With r2SCAN, we obtain for LiNpSe2 [R-3m] a hole eff. mass (ab plane) of 0.77 m₀ and a mh* (∥ c) of 1.7 m₀.